Simulation summary

When SrAlGaPo4 (I222) is calculated with HISS, the theoretical direct gap E$_{g}$,dir is 1.525 eV, the harmonic mean of the directional hole effective masses is 0.203 m_e, the Hill shear modulus is 14.29 GPa, the polycrystalline Young's modulus (Hill) is 35.93 GPa, the ν$_{H}$ is 0.257 and the polycrystalline longitudinal sound velocity is 2.543 km/s.
We ran DFT-r2SCAN on NaSr2AcTe2Se2 (P2/m) (+3% uniaxial strain along [010]) and found that its maximum first-shell bond length around selenium is 3.367 angstrom and its average strain perpendicular to the loading direction is -0.730 %.
When TiMo2 (P4/nmm) is calculated with PET-MAD-S 1.6 (machine-learned potential) (remark: without LO-TO splitting), the top zone-centre optical mode is 256 cm^-1.
We ran DFT-HSE06 on TiNbMoSi (titanium niobium molybdenum silicide) (P4mm, #99) and found that its K$_{0}$ is 197 GPa.
We ran DFT-PBEsol on NaBa$_{2}$AgBr$_{6}$ (sodium barium silver bromide) (R3, #146) and found that its electron effective mass m* is 0.35 m_e.
When ZrPd$_{2}$In intermetallic (Fm-3m, #225) is calculated with DFT-HSE06 (remark: doubtful: it includes the strain energy of another functional's geometry), the formation energy is -0.9 eV per atom.
When Cd3Zn3S2Te4 (P3m1) (+3.38% shear strain between [1-100] and [0001]) is calculated with DFT-HSE06, the theoretical bandgap energy is 0.9 eV.
We ran MACE-MPA-0+D3(BJ) (machine-learned potential) on Sn$_{2}$O$_{3}$ (tin oxide) (C2/m, #12) (+1% biaxial strain in the (001) plane) and found that its atomic volume is 15 Å3/atom.
When tetragonal KN3 (I4/mcm) is calculated with DFT-HSE06 (remark: doubtful: it includes the strain energy of another functional's geometry), the formation energy is -0.1 eV per atom. Measurements on it find a formation enthalpy of -0.33 kcal/mol.
When ZrTiPt intermetallic (P4/nmm, #129) is calculated with DFT-HSE06, the formation energy is -0.8 eV per atom.
When ordered Rb$_{0.5}$K$_{2.5}$P (P3m1, #156) is calculated with DFT-r2SCAN, the lowest q = 0 optical phonon frequency ν$_{opt}$ (minus sign if imaginary) is 51.11 cm^-1.
We ran DFT-PBEsol on ordered Ta$_{0.5}$Nb$_{0.5}$Au (P4/mmm, #123) (on the lattice of TaNbPd2) and found that its electronic DOS in a window of about ±0.2 eV centered on the Fermi energy is 0.737 states/eV per atom, its direction-averaged Drude plasma frequency is 7.174 eV, its free-carrier plasma energy in the ab plane is 7.820 eV, its c-axis unscreened plasma energy is 5.667 eV, its direction-averaged ρλ is 6.628 10⁻¹⁶ Ω m² and its basal-plane ρλ is 5.429 10⁻¹⁶ Ω m².
When TiFeNiAl (F-43m) is calculated with DFT-PBEsol, the lowest q = 0 optical phonon frequency ν$_{opt}$ (minus sign if imaginary) is 220.6 cm^-1.
When Bi4S5Te (C2/m) is calculated with DFT-HSE06, the electron effective mass m* is 0.20 m_e.
We ran DFT-r2SCAN on ordered MgGa$_{1.5}$Al$_{0.5}$O$_{4}$ (R3m, #160) (-0.75% biaxial strain in the (0001) plane) and found that its theoretical bandgap energy is 4.1 eV.
We ran DFT-PBEsol on V$_{3}$In intermetallic (Pm-3n, #223) and found that its atomic volume is 15 Å3/atom.